First-principles data

Y11Pt4Zn9 in Cmmm by DFT (r2SCAN) -> ω_p 2.82 eV, RMS Fermi velocity 3.15 ×10⁵ m/s, λ × ρ_0 21.5 ×10⁻¹⁶ Ω m², minimum plasma frequency 2.00 eV, ω_p,max 3.72 eV, best-axis ρλ 13.9 ×10⁻¹⁶ Ω m²
Y2Co2Cu in Immm by DFT (r2SCAN) -> ω_p 2.95 eV, RMS Fermi velocity 3.44 ×10⁵ m/s, λ × ρ_0 20.8 ×10⁻¹⁶ Ω m², minimum plasma frequency 2.17 eV, ω_p,max 3.79 eV, best-axis ρλ 12.5 ×10⁻¹⁶ Ω m²